Calculated properties

Q: What does r²SCAN give for an In atom (bonded to 6 O at 2.10 to 2.34 Å) in low-density amorphous InGaZnO4 (5.53 g/cm³) (no defects, quench #2) (remark: such values missed their lab check, which had only other elements; a learned potential made the glass)?
A: The quadrupole coupling C_Q of ¹¹⁵In is -188 MHz and the field-gradient asymmetry η is 0.58.